Simulation summary

compound & functional & remark & electron barrier [eV] & hole barrier [eV] \\
\hline
α-Ti$_3$SiC$_2$(0001) contact on InSe(0001) [P6$_3$/mmc] & r2SCAN+rVV10 with HSE06 band edges & this method failed a lab check: a barrier's change between two metals on one substrate & 0.62 & 0.50 \\